Within r²SCAN+U, monoclinic Na₄CuPd₃O₈ (C2/m) is found to have a nearest-neighbour bond length d(Cu–O) of 1.98 angstrom, a nearest-neighbour bond length d(Pd–O) of 2.01 angstrom and a nearest-neighbour bond length d(Na–O) of 2.23 angstrom.